transition-state theory on HSE06-D3(BJ)//r2SCAN+rVV10 with a CCSD(T) cluster correction run on Si(001)-(2×1):Br, reaction H(g) + Br* → HBr(g) (abstraction by a radical) at a surface Si atom, surface supercell of 2.36 nm² (remark: r2SCAN+rVV10 missed its lab check on barriers) finished: log10 of the rate in s⁻¹ per unoccupied site for gas-phase reactant at 1 Torr crossing the barrier at 400 °C = 3.6, log10 of the rate in s⁻¹ per unoccupied site for gas-phase reactant at 1 Torr crossing the barrier at 600 °C = 4.1, log10 of the rate in s⁻¹ per unoccupied site for gas-phase reactant at 1 Torr crossing the barrier at 800 °C = 4.5, log10 of the rate in s⁻¹ per unoccupied site for gas-phase reactant at 1 Torr crossing the barrier at 1000 °C = 4.7